Ga2AlBSb4 [P3m1, #156] | PET-OMat-S (machine-learned potential) | energy of formation 0.12 eV/atom
Ag3Pt5 [Amm2, #38] | DFT-HSE06 | lowest optical phonon at the zone centre (negative if imaginary) 47.07 cm⁻¹
ordered CdS0.8Se0.2 [R3m, #160] | DFT-HSE06 | theoretical band gap 1.69 eV
TaRu5Si4 [P4/mmm, #123], +1.5% biaxial strain in the (110) plane, other dimensions held | GAM (remark: doubtful) | energy relative to the unstrained cell 10.41 meV/atom
Sc3WRu4 [P4/mmm, #123] | DFT-r2SCAN | phonon-limited resistivity at 300 K 9.3 μΩ cm
SrCu2Ge2 [I4/mmm, #139] | AM05 | volume 18.2 Å³/atom
Ca3ZnO4 [Pm, #6] | DFT-r2SCAN | mean electron mass 0.39 m_e
TaVAl [Imma, #74] | DFT-PBEsol | volume 15.1 Å³/atom
MnNi3Ga2 [P-3m1, #164] | DFT-HSE06 | density of states within about 0.2 eV of the Fermi level 0.377 states/eV per atom | spin polarisation near the Fermi level -41.73 % | largest spin moment on one atom 4.185 μB
CdIn2SiAs2P2 [Fmm2, #42] | mBEEF (remark: doubtful: it includes the strain energy of another functional's geometry) | energy of formation -0.26 eV/atom
SrCa3Te2S2 [Cmmm], -0.75% biaxial strain in the (001) plane | DFT-r2SCAN | energy relative to the unstrained cell 0.989 meV/atom | mean in-plane stress, positive in tension -0.732 GPa
MoPt2-type WPt2, -2.25% uniaxial strain along [100] | DFT-r2SCAN (remark: doubtful) | energy relative to the unstrained cell 10.33 meV/atom